DFT results

Calculations on KTlAgF6 [C2] with DFT (r2SCAN) yield an unsigned on-site spin magnetic moment (Ag, w/ SOC) of 0.58 μB and a net spin magnetic moment including spin–orbit interaction of 0.99 μB per formula unit.

Calculations on HfMnFe₄ [F4̄3m] with DFT (r2SCAN) yield an unsigned on-site spin magnetic moment (Hf, w/ SOC) of 0.56 μB, an unsigned on-site spin magnetic moment (Mn, w/ SOC) of 3.61 μB, an unsigned on-site spin magnetic moment (Fe, w/ SOC) of 2.40 μB and a net spin magnetic moment including spin–orbit interaction of 11.62 μB per formula unit.